CaYRh2 in P4/mmm, no. 123
functional: GGA-PBEsol
θD^el: 284.6 K

ordered Ba0.5Sr0.5Se0.75Te0.25 in Pmmm, no. 47
functional: GGA-PBEsol
θD^el: 222.1 K

Cs2TiBr5I in I4mm, no. 107
functional: GGA-PBEsol
θD^el: 117.6 K

TiW5PtAl in Pmm2, no. 25
functional: MACE-MPA-0 (machine-learned potential)
θD^el: 367.0 K

ordered PbSnSe0.5Te0.25S1.25 in Immm, no. 71
functional: PET-OMAD-S (machine-learned potential)
θD^el: 209.2 K

MgLaSn in Fmmm, no. 69
functional: r²SCAN
θD^el: 273.3 K

SnC5Si2 in I-4, no. 82
functional: SevenNet-0 (machine-learned potential)
θD^el: 799.7 K

La4PdPS2 in P2/m, no. 10
functional: r²SCAN
θD^el: 261.1 K